Within r2SCAN, Al1 N3 Sc2 (No. 47) is found to have a formation enthalpy of -1.81 eV per atom.
Mg2 S1 Se2 Zn1 (No. 156) was studied in PET-MAD-S 1.6 (machine-learned potential), where its average volume per atom equals 24.0 Å^3/atom.
AlB3Sb3As (Cm) was studied in r2SCAN, where its formation energy referenced to the Cm phases of AlB3As4 and AlB3Sb4 equals 17.62 meV per atom.
Mg4 Ra2 S3 Se3 (No. 5) was studied in PBEsol, where its effective mass of electrons equals 0.40 m_0.
GeC (R-3m) (-0.5% biaxial strain in the (0001) plane) was studied in HSE06, where its computed E_gap equals 1.15 eV.
Within r2SCAN, cubic perovskite silver tantalate is found to have a mean electronic dielectric constant ε∞ of 5.783, a long-wavelength index of refraction (isotropic average) of 2.405 and a double refraction (ne − no) of 0.000.
Within PBEsol, Ti1 W4 (No. 87) is found to have a lowest zone-centre optic mode frequency (negative when imaginary) of 153.9 1/cm.
Within r2SCAN, Cu1 Mg1 Ni1 Zn1 (No. 216) (P = 2.5 GPa) is found to have a computed E_gap of 0.00 eV.